Computed values

At the DFT (r2SCAN) level, the point defect Li_Mg (site 5 of 5) in hexagonal Mg15Co (space group #187) (substitution level 1/45) (remark: doubtful: the cells may be in different spin or electronic states, so their differences needn't come from the stated change) shows a substitutional energy of -0.53 eV.

According to N12-SX, a (010) thin film of PbS2 (~10 Å thick, outermost Pb replaced by Sn) has an IP of 4.56 eV.

At the hybrid DFT (HSE06) level, a (11-20)-oriented surface of rhombohedral AlB3N4 (space group #160) (d_slab = 4.0 Å) shows a surface energy of 1.97 J m⁻².

According to sX-LDA, the (010) surface of Sc2Ga3AlN6 (space group Cmmm) (12.8 Å film) has an IP of 4.33 eV.

According to hybrid DFT (HSE06), monoclinic KInGe2O6 (space group #15) has an average volume per atom of 13.5 Å³/atom.

At the PET-OMat-S (machine-learned potential) level, the point defect Pd_Ni (6-fold site) in trigonal Ni2AuSe3 (space group #164) (substitution level 1/12) shows a substitutional energy of -0.17 eV.

According to DFT (PBEsol), the point defect Ge_Ga in rhombohedral In3GaAs3Sb (space group #160) (substitution level 1/4) has a theoretical energy of the lowest unoccupied state relative to the highest occupied state of 0.000 eV.

At the PET-MAD-S 1.6 (machine-learned potential) level, tetragonal Zn2PAt (space group #122) shows an elastic modulus C44 of 26.08 GPa, a Poisson's ratio (Voigt–Reuss–Hill average) of 0.301, an aggregate compressional wave velocity V_P of 3.450 km/s, a polycrystalline shear wave velocity of 1.840 km/s and a θ_D from the mean sound velocity of 205.0 K.

According to DFT (r2SCAN), the neutral point defect Nb_Hf in tetragonal HfNb2VC4 (space group #139) (supercell size: 32 atoms, reference: pure elements) has an E_f of 0.75 eV.

According to N12, a (001)-oriented surface of tetragonal Hf5CN4 (space group #139) (d_slab = 11.3 Å) (remark: doubtful: it includes the strain energy of another functional's geometry) has a surface energy of 1.73 J m⁻².

At the GAM level, a neutral vanadium-on-Pd antisite defect (site 1 of 2) in orthorhombic VPd4Cu3 (space group #51) (supercell size: 32 atoms, reference: pure elements) (remark: doubtful: it includes the strain energy of another functional's geometry) shows an E_f of 0.36 eV.

At the DFT (PBEsol) level, the point defect H_O (1-fold site) in tetragonal PbTiO3 (substitution level 1/18) (remark: doubtful) shows a net μ_spin per cell of 0.333 Bohr magnetons and a highest spin moment of any atom of 0.108 Bohr magnetons.

At the DD-RSH-CAM level, the point defect Pb_Zn in zinc blende ZnS (space group #216) (substitution level 1/16) shows a theoretical largest gap near E_F of 2.935 eV and a theoretical energy of the lowest unoccupied state relative to the highest occupied state of 2.935 eV. When undoped ZnS (β, zincblende, F-43m) is measured, the band gap is 3.84 eV.

According to DFT (PBEsol), monoclinic Zr2Ti3V3N4 (space group #6) has a density of electronic states g(E) within roughly 0.4 eV on either side of the Fermi level of 0.634 states/eV per atom.

According to hybrid DFT (HSE06), a neutral Ba vacancy in NaBa3IrO6 (space group R-3c) (44-atom cell) has a density of electronic states g(E) within roughly 0.4 eV on either side of the Fermi level of 0.084 states/eV per atom, a spin polarisation near the Fermi level of -96.07 %, a net μ_spin per cell of 10 Bohr magnetons and a highest spin moment of any atom of 1.387 Bohr magnetons.

At the PBEsol+SOC level, a (010)-oriented surface of monoclinic NaMn3O6 (space group #12) (d_slab = 4.2 Å) shows a highest spin moment of any atom of 3.088 Bohr magnetons and a maximum absolute site-resolved orbital moment m_orb of 0.017 Bohr magnetons.